First-principles data

compound & space group & case & functional & remark & result \\
\hline
tetragonal La$_{2}$Pd$_{2}$In & P4/mbm & neutral Pd antisite on the In site, 30-atom supercell & r2SCAN & - & density of states within about 0.4 eV of the Fermi level 0.598 states/eV per atom \\
Ca$_{3}$RhIn$_{3}$Ge$_{2}$ & - & (10-10) film, approximately 13 Å thick, indexed in the ordered unit cell, with Sr on the outermost Ca sites & PBEsol & - & density of states within about 0.2 eV of the Fermi level 0.658 states/eV per atom \\
La7YCo3 & P3 & neutral La vacancy (site 2 of 3), 33-atom cell, from the pure elements & HSE06 & doubtful: it includes the strain energy of another functional's geometry & formation energy 1.01 eV \\
trigonal Mg$_{2}$BeCd$_{3}$Te$_{6}$ & P3m1 & Sb at the Te position (site 3 of 6), x_Sb = 16.7% & r2SCAN & - & lattice constant a 4.446 Å; lattice constant c 22.83 Å; mean distance from the doped site to its 4 nearest neighbours 2.842 Å; change in volume per atom -0.438 % \\
orthorhombic ZrInSb$_{2}$ & Amm2 & neutral H interstitial, supercell size: 24 atoms, reference: pure elements & PET-OMat-S (machine-learned potential) & - & formation energy 0.62 eV \\
orthorhombic PbFe$_{2}$SnO$_{6}$ (010) & Pmn2$_{1}$ & film thickness 11.0 Å & PBEsol & not the ground state & theoretical band gap 0.00 eV \\
trigonal CoCu$_{3}$Al$_{6}$ & P3m1 & - & r2SCAN+rVV10 & - & volume 14.1 Å³ per atom \\
Pb2CdSeTe2 & C2/m & (110) surface, 8.3 Å film & HSE06 & - & mean distance to the nearest neighbour 2.809 Å; distance between the film's outermost nuclei 7.161 Å; shortest distance between two atoms 2.676 Å \\
tetragonal SrAgBi (001) & P4/nmm & film thickness 7.5 Å & HSE03 & doubtful: the gap is so narrow that the bands may be crossed or inverted & theoretical band gap 0.04 eV \\
monoclinic CrIrNi (010) & P2$_{1}$/m & film thickness 8.3 Å & vdW-DF-cx & - & theoretical band gap 0.00 eV \\
tetragonal K$_{3}$NbO$_{8}$ & I-42m & Ba at the K position (8-fold site), 1 in every 12 substituted & r2SCAN & - & lattice constant a 6.822 Å; lattice constant c 7.741 Å; mean distance from the doped site to its 8 nearest neighbours 2.717 Å; change in volume per atom 0.072 % \\
rhombohedral Cs$_{2}$K$_{2}$CdP$_{2}$ (11-20) & R-3m & film thickness 14.4 Å & HSE06 & - & theoretical band gap 1.00 eV \\
monoclinic Y$_{2}$RhSn (100) & P2$_{1}$/m & film thickness 17.4 Å & r2SCAN+D3(BJ) & - & surface energy 1.30 J/m² \\
V4ZnGeC2 & P-6m2 & B substituting for C, 1 in 8 & HSE06 & - & density of states within about 0.4 eV of the Fermi level 0.432 states/eV per atom \\
monoclinic TiGa$_{2}$F$_{8}$ & C2/m & Pb at the Ga position, 1 in every 6 substituted & PBEsol+DMFT & - & largest lasting moment of a d shell in the paramagnet 0.981 μB; largest instantaneous moment of a d shell 1.289 μB \\
orthorhombic KP & P2$_{1}$2$_{1}$2$_{1}$ & Si at the P position (6-fold site), 1 in every 16 substituted & TM & - & net spin moment of the cell 1 μB; largest spin moment on one atom 0.150 μB \\
monoclinic Sn$_{2}$Si$_{5}$C & Cm & - & PET-OMAD-S (machine-learned potential) & without LO-TO splitting & highest zone-center phonon 751 cm⁻¹ \\
orthorhombic CsK$_{2}$CdF$_{5}$ & Immm & neutral K antisite on the Cs site, supercell size: 36 atoms, reference: pure elements & SevenNet-0 (machine-learned potential) & - & formation energy 0.13 eV \\
NaCl-type ScS & - & Re at the Sc position, 1 in every 16 substituted & r2SCAN & doubtful & substitution energy 4.98 eV \\
MgSc2Pd4Sn & R-3m & (11-20) surface, 11.4 Å film & r2SCAN & - & density of states within about 0.2 eV of the Fermi level 0.471 states/eV per atom \\
AgVF6 & R-3 & neutral V vacancy, 32-atom cell, from the pure elements & WC & doubtful: it includes the strain energy of another functional's geometry & formation energy 14.21 eV \\
Rh7Pt5 & C2/m & - & r2SCAN & - & density of states within about 0.4 eV of the Fermi level 1.518 states/eV per atom \\
tetragonal MgCoB & P4/nmm & - & PBEsol & - & volume 11.4 Å³ per atom \\
trigonal InZnVF$_{6}$ (11-20) & P312 & film thickness 5.3 Å & PBEsol+U & - & ionization energy 5.62 eV \\
monoclinic Cs$_{2}$SrZn$_{2}$Se$_{4}$ (010) & C2/m & film thickness 6.3 Å & WC & doubtful: it includes the strain energy of another functional's geometry & surface energy 0.53 J/m² \\
orthorhombic Ti$_{6}$AuGa$_{5}$ (001) & Immm & film thickness 17.7 Å & HISS & doubtful: it includes the strain energy of another functional's geometry & surface energy 1.89 J/m² \\
tetragonal Na$_{2}$SnF$_{6}$ & P4$_{2}$/mnm & neutral native F interstitial, 36-atom supercell & r2SCAN & - & largest shift of a host atom 0.529 Å \\
Zr4NiPtGe2Si2 & Cm & - & PBEsol & - & longitudinal speed of sound in a polycrystal 5.779 km/s; transverse speed of sound in a polycrystal 3.155 km/s; elastic Debye temperature 410.5 K \\
orthorhombic TaO$_{2}$I & Cmcm & - & r2SCAN+D3(BJ) & - & hole mass (harmonic mean over directions) 0.776 m_e \\
Pd3Se2 & R32 & neutral Pd-on-Se antisite, 45-atom cell & r2SCAN+SOC & - & density of states within about 0.4 eV of the Fermi level 0.494 states/eV per atom \\
Zr$_{2}$CuZn$_{6}$ & - & (0001) film, ~11 Å thick, indexed on the ordered crystal's axes & WC & - & work function 3.62 eV \\
MgCu2-type ScAl$_{2}$ & - & - & PBEsol & - & density of states within about 0.4 eV of the Fermi level 0.552 states/eV per atom \\